| Formula | Case | Functional | Remark | Initial-state O 1s core-level binding energy shift relative to the O average in the defect-free film [eV] | O 1s binding energy shift in the initial-state approximation, relative to the same atom without the defect [eV] |
|---|---|---|---|---|---|
| amorphous phase of InGaZnO4 (270 K/ps quench) | O atom (bonded to 1 In and 3 Zn; 3.07 Å from the defect) at an O vacancy holding two H (charge +2; as one H on metal and a hydroxyl; the missing O was bonded to 2 In and 1 Ga; nearest metals Ga at 1.8 Å, In at 2.4 Å, Zn at 2.9 Å, In at 3.0 Å and In at 3.7 Å) | DFT-r2SCAN | not checked against measurements; a learned potential made the glass; without the cell's charged background, about 0.2 eV higher per unit of positive charge; with the core hole its sign may differ | -0.09 | -0.04 |